crystal  case  theory  remark  result
adsorbate-free Cu(111)  C atom (bonded to 3 H and C) of intact adsorbed BuSH, at a coverage of 1.14/nm²  r²SCAN on r²SCAN+rVV10 geometries  the hole is probably overscreened in this small cell  Bader charge on C in the core-hole state, including the charge of the hole -1.12 e; adsorbate Bader electron gain in the core-hole state (overstates charge transfer) 0.36
hydroxylated (-111) surface of monoclinic HfO2 with 2.3 terminal and 2.3 bridging OH groups per nm²  C atom (in C2H7HfO3; bonded to 3 H and O; one of 2 alike) of the adsorbed product of the step O-Hf(OMe)3* + H2O → O-Hf(OH)(OMe)2* + MeOH (earlier: Hf(OMe)4 monomer binds at O-H and loses OMe as MeOH), at a coverage of 0.76/nm²  r²SCAN on r²SCAN+rVV10 geometries  the product may have lower forms  atoms-in-molecules (AIM) charge on C in the ground state 0.45 e; Bader charge on C in the core-hole state, including the charge of the hole -0.61 e; adsorbate Bader electron gain in the core-hole state (overstates charge transfer) 0.17; range of initial-state C 1s core-level shifts among like atoms (max − min) 0.26 eV